Simulation summary

GaAsS4 (space group I-4) (under 4.5 GPa) was studied in HSE06 hybrid DFT, where its calculated band gap equals 2.34 eV.
Within DFT-LDA, the Zr-Nb-Ir compound Zr2NbIr2 (space group Immm) is found to have a calculated band gap of 0.00 eV.
the titanium tantalum germanide TiTaGe (space group I4/mmm) was studied in rev-vdW-DF2, where its energy of formation equals -0.42 eV per atom.
Within r2SCAN meta-GGA, the Mo-Al-Pt compound Mo4AlPt3 (space group Amm2) is found to have a resistivity at 300 K of 44.0 μΩ cm.
the scandium cobalt nickel boride ScCoNi2B2 (space group Cccm) was studied in r2SCAN meta-GGA, where its volume equals 10.2 Å³ per atom.
CaMnF6 (space group R-3) (+1% biaxial strain in the (0001) plane) was studied in r2SCAN+rVV10 (remark: doubtful: it relaxed to a cell whose proportions differ from the given one's by over 8%), where its net moment equals 0.38 μB per atom.
La2AsTe (space group P4/mmm) was studied in PET-OMat-S (machine-learned potential) (remark: without LO-TO splitting), where its top optical phonon equals 169 cm⁻¹.
CuAu-ordered CuInS2 was studied in DFT-LDA, where its lowest optical phonon at the zone centre (negative if imaginary) equals 67.10 cm⁻¹.
SnPo (space group F-43m) was studied in RPA@r2SCAN, where its energy of formation equals 0.22 eV per atom.
the Fe-Ni-Pt compound Fe2Ni3Pt (space group P4/mmm) was studied in r2SCAN meta-GGA, where its lowest optical phonon at the zone centre (negative if imaginary) equals 79.93 cm⁻¹.
the scandium bismuth sulfide ScBiS3 (space group R3c) (+1.6% strain along the [1-100] axis, no transverse cell relaxation) was studied in PET-OMAD-S (machine-learned potential) (remark: without LO-TO splitting), where its top optical phonon equals 324 cm⁻¹.
Within r2SCAN meta-GGA, PbGe3Si (space group Imm2) (+3% [010] uniaxial strain) (remark: without LO-TO splitting) is found to have a top optical phonon of 422 cm⁻¹.
the rubidium potassium phosphide RbK5P2 (space group P3m1) was studied in PET-OMat-S+D3(BJ) (machine-learned potential), where its volume equals 34.8 Å³ per atom.
Within BEEF-vdW, the Y-Sc-Zr compound YScZr (space group P3m1) is found to have a resistivity times mean free path, ρλ (in the basal plane) of 12.15 10⁻¹⁶ Ω m² and a resistivity times mean free path, ρλ (along c) of 27.06 10⁻¹⁶ Ω m².
Within HSE06 hybrid DFT, Ca2FeCo3Si2P2 (space group C2) (+1.2% (001) biaxial strain) is found to have a calculated band gap of 0.00 eV.
In2Al2P3As (space group R3m) (+3% (0001) biaxial strain) was studied in PET-OMAD-S (machine-learned potential), where its energy relative to the unstrained cell equals 17.80 meV/atom and its mean in-plane stress, positive in tension equals 3.897 GPa.